Calculated properties

Q: What does PET-OMAD-S (machine-learned potential) give for Ga5In2PSb6 (space group No. 160) (P = 1 GPa)?
A: The mean atomic volume is 28 Å³ per atom.

Task: estimate the rigid-ion Morse (force field) result for BaCu2O2 (space group No. 141) (+3% biaxial strain in (110), no Poisson relaxation) (remark: doubtful: it relaxed to a cell whose proportions differ from the given one's by over 8%).
Answer: total energy per atom referenced to zero strain 11.22 meV atom⁻¹ and average in-plane stress (σxx + σyy)/2 (tensile > 0) 3.405 GPa

Task: estimate the DD-RSH-CAM result for Mo2O8Zr (space group No. 164) (uniaxial strain ε = +2% along [11-20]) (remark: doubtful: the cells may differ in a second way, such as a distortion that only some of them made, so their differences needn't come from the stated change).
Answer: calculated electronic band gap 5.4 eV

Q: What does r²SCAN+D3(BJ) give for PdS6Zr2 (space group No. 2) (lattice parameters set to Ti2PdS6 values)?
A: The effective mass of electrons is 0.55 mₑ.